a collision-limit estimate on ωB97M(2)//PBE0-D3(BJ) predicts that the gas-phase reaction BMe2Cl → BMeCl + Me (remark: not checked against measurements) has a log10 of an upper bound on the high-pressure rate constant in s⁻¹ (200 °C) of -30.0, a log10 of an upper bound on the high-pressure rate constant in s⁻¹ (300 °C) of -21.4 and a log10 of an upper bound on the high-pressure rate constant in s⁻¹ (400 °C) of -15.4.
a collision-limit estimate on ωB97M(2)//PBE0-D3(BJ) gives the gas-phase reaction FeCpMe(CO)2 → FeCp(CO)2 + Me (remark: not checked against measurements; far from the other functionals) a log10 of an upper bound on the high-pressure rate constant in s⁻¹ (200 °C) of -7.9, a log10 of an upper bound on the high-pressure rate constant in s⁻¹ (300 °C) of -3.2 and a log10 of an upper bound on the high-pressure rate constant in s⁻¹ (400 °C) of 0.1.
a collision-limit estimate on r2SCAN-D4//PBE0-D3(BJ) predicts that the gas-phase reaction ZrI → Zr + I (remark: not checked against measurements; spin-orbit coupling is treated only roughly; a ground state's spin is unsure) has a log10 of an upper bound on the high-pressure rate constant in s⁻¹ (200 °C) of -24.6, a log10 of an upper bound on the high-pressure rate constant in s⁻¹ (300 °C) of -17.8 and a log10 of an upper bound on the high-pressure rate constant in s⁻¹ (400 °C) of -13.0.
a collision-limit estimate on PBE0-D3(BJ) gives the gas-phase reaction Fe(CO)4(NCMe) → Fe(CO)3(NCMe) + CO (NCMe: acetonitrile) (remark: not checked against measurements; a ground state's spin is unsure) a log10 of an upper bound on the high-pressure rate constant in s⁻¹ (200 °C) of 7.4, a log10 of an upper bound on the high-pressure rate constant in s⁻¹ (300 °C) of 9.5 and a log10 of an upper bound on the high-pressure rate constant in s⁻¹ (400 °C) of 11.0.
a collision-limit estimate on PBE0-D3(BJ) predicts that the gas-phase reaction HfCl3(acac) → HfCl2(acac) + Cl (acac: acetylacetonato) (remark: not checked against measurements) has a log10 of an upper bound on the high-pressure rate constant in s⁻¹ (200 °C) of -29.0, a log10 of an upper bound on the high-pressure rate constant in s⁻¹ (300 °C) of -21.1 and a log10 of an upper bound on the high-pressure rate constant in s⁻¹ (400 °C) of -15.5.
a collision-limit estimate on ωB97M-V//PBE0-D3(BJ) predicts that the gas-phase reaction Y(EtCp)3 → Y(EtCp)2 + EtCp (remark: not checked against measurements) has a log10 of an upper bound on the high-pressure rate constant in s⁻¹ (200 °C) of -23.5, a log10 of an upper bound on the high-pressure rate constant in s⁻¹ (300 °C) of -15.7 and a log10 of an upper bound on the high-pressure rate constant in s⁻¹ (400 °C) of -10.2.
a collision-limit estimate on PBE0-D3(BJ) gives the gas-phase reaction CoI2 → CoI + I (remark: not checked against measurements; spin-orbit coupling is treated only roughly) a log10 of an upper bound on the high-pressure rate constant in s⁻¹ (200 °C) of -15.4, a log10 of an upper bound on the high-pressure rate constant in s⁻¹ (300 °C) of -9.8 and a log10 of an upper bound on the high-pressure rate constant in s⁻¹ (400 °C) of -6.0.
a collision-limit estimate on PBE0-D3(BJ) gives the gas-phase reaction TiCl2(OiPr)2 → TiCl2(OiPr) + OiPr (remark: not checked against measurements) a log10 of an upper bound on the high-pressure rate constant in s⁻¹ (200 °C) of -22.2, a log10 of an upper bound on the high-pressure rate constant in s⁻¹ (300 °C) of -14.7 and a log10 of an upper bound on the high-pressure rate constant in s⁻¹ (400 °C) of -9.5.
a collision-limit estimate on r2SCAN-D4//PBE0-D3(BJ) predicts that the gas-phase reaction Al(SiMe3)Cl2 → AlCl2 + SiMe3 (remark: not checked against measurements) has a log10 of an upper bound on the high-pressure rate constant in s⁻¹ (200 °C) of -11.9, a log10 of an upper bound on the high-pressure rate constant in s⁻¹ (300 °C) of -6.6 and a log10 of an upper bound on the high-pressure rate constant in s⁻¹ (400 °C) of -2.9.
a collision-limit estimate on r2SCAN-D4//PBE0-D3(BJ) predicts that the gas-phase reaction TiCl3(Me-amd) → TiCl2(Me-amd) + Cl (Me-amd: N,N'-dimethylacetamidinato) (remark: not checked against measurements) has a log10 of an upper bound on the high-pressure rate constant in s⁻¹ (200 °C) of -22.9, a log10 of an upper bound on the high-pressure rate constant in s⁻¹ (300 °C) of -16.0 and a log10 of an upper bound on the high-pressure rate constant in s⁻¹ (400 °C) of -11.1.
a collision-limit estimate on CCSD(T)//PBE0-D3(BJ) gives the gas-phase reaction [Ca(OH)2]2 → 2 Ca(OH)2 (remark: not checked against measurements) a log10 of an upper bound on the high-pressure rate constant in s⁻¹ (200 °C) of -11.8, a log10 of an upper bound on the high-pressure rate constant in s⁻¹ (300 °C) of -6.8 and a log10 of an upper bound on the high-pressure rate constant in s⁻¹ (400 °C) of -3.3.
a collision-limit estimate on PBE0-D3(BJ) predicts that the gas-phase reaction [InMe2I]2 → 2 InMe2I (remark: not checked against measurements) has a log10 of an upper bound on the high-pressure rate constant in s⁻¹ (200 °C) of 6.4, a log10 of an upper bound on the high-pressure rate constant in s⁻¹ (300 °C) of 8.6 and a log10 of an upper bound on the high-pressure rate constant in s⁻¹ (400 °C) of 10.2.